r2SCAN+D3(BJ) predicts that H$_2$ILi (space group Pmmn) has a theoretical density of 2.783 g/cm3, a mean nearest-neighbour (NN) spacing of 1.782 angstrom, a length of lattice vector a of 4.101 angstrom, a b-axis length of 4.107 angstrom, a unit-cell edge length c of 9.627 angstrom and a ⟨d⟩ from the Li site to its 6 NNs of 3.052 angstrom.
DFT (r2SCAN) gives AlGa$_2$InP$_4$ (space group R3m) a theoretical density of 3.881 g/cm3, a mean nearest-neighbour (NN) spacing of 2.382 angstrom, a length of lattice vector a of 3.937 angstrom, a unit-cell edge length c of 38.73 angstrom and a ⟨d⟩ from the P site to its 4 NNs of 2.416 angstrom.
DFT (PBEsol) gives AuCo$_4$Ni (space group P4/mmm) a theoretical density of 11.70 g/cm3, a mean nearest-neighbour (NN) spacing of 2.431 angstrom, a length of lattice vector a of 2.582 angstrom, a unit-cell edge length c of 10.46 angstrom and a ⟨d⟩ from the Co site to its 12 NNs of 2.523 angstrom.
DFT (r2SCAN) predicts that AuMg$_2$Ni (space group Fm$\bar{3}$m) has a theoretical density of 8.108 g/cm3, a mean nearest-neighbour (NN) spacing of 2.725 angstrom, a length of lattice vector a of 6.293 angstrom and a ⟨d⟩ from the Au site to its 8 NNs of 2.725 angstrom.
hybrid DFT (HSE06) predicts that AgCs$_2$H$_6$Rh (space group P$\bar{3}$m1) has a theoretical density of 4.326 g/cm3, a mean nearest-neighbour (NN) spacing of 2.026 angstrom, a length of lattice vector a of 6.327 angstrom, a unit-cell edge length c of 5.344 angstrom and a ⟨d⟩ from the Cs site to its 9 NNs of 3.204 angstrom.
r2SCAN+D3(BJ) gives SnPtS2TeSe (space group C2/m) a theoretical density of 6.703 g/cm3, a mean nearest-neighbour (NN) spacing of 2.500 angstrom, a length of lattice vector a of 11.87 angstrom, a b-axis length of 7.553 angstrom, a unit-cell edge length c of 8.520 angstrom and a lattice angle β of the conventional cell of 130.7 degrees.
hybrid DFT (HSE06) predicts that ordered ZnS0.25Se0.25Te0.5 (space group I-42m) has a theoretical density of 5.189 g/cm3, a mean nearest-neighbour (NN) spacing of 2.468 angstrom, a length of lattice vector a of 5.866 angstrom, a unit-cell edge length c of 11.68 angstrom and an average distance between Zn and its 4 nearest neighbours of 2.539 angstrom.
DFT (r2SCAN) gives Sr2HfTe4 (space group Pbam) a theoretical density of 5.804 g/cm3, a mean nearest-neighbour (NN) spacing of 3.008 angstrom, a length of lattice vector a of 8.239 angstrom, a b-axis length of 13.49 angstrom, a unit-cell edge length c of 4.449 angstrom and an avg. 1NN shell distance (Te site) of 2.939 angstrom.
DFT (r2SCAN) gives Al$_2$GaInPSb$_3$ (space group Amm2) a theoretical density of 4.650 g/cm3, a mean nearest-neighbour (NN) spacing of 2.583 angstrom, a length of lattice vector a of 4.313 angstrom, a b-axis length of 8.632 angstrom, a unit-cell edge length c of 12.18 angstrom and an average distance between In and its 4 nearest neighbours of 2.732 angstrom.
DFT (r2SCAN) gives CaGe$_2$Zn$_2$ (space group I4/mmm) a theoretical density of 5.473 g/cm3, a mean nearest-neighbour (NN) spacing of 2.665 angstrom, a length of lattice vector a of 4.254 angstrom and a ⟨d⟩ from the Ge site to its 5 NNs of 2.537 angstrom. As measured, it has a = 4.21, c = 10.85 Å (ThCr2Si2 type).
DFT (r2SCAN) predicts that Pb4C3Ge (space group I-42m) has a theoretical density of 9.008 g/cm3, a mean nearest-neighbour (NN) spacing of 2.366 angstrom, a length of lattice vector a of 5.596 angstrom, a unit-cell edge length c of 11.04 angstrom and a ⟨d⟩ from the Pb site to its 3 NNs of 2.349 angstrom.
hybrid DFT (HSE06) predicts that Be$_5$HgS$_3$Se$_3$ (space group P3m1) has a theoretical density of 4.614 g/cm3, a mean nearest-neighbour (NN) spacing of 2.188 angstrom, a length of lattice vector a of 3.637 angstrom, a unit-cell edge length c of 18.18 angstrom and a ⟨d⟩ from the Be site to its 4 NNs of 2.203 angstrom.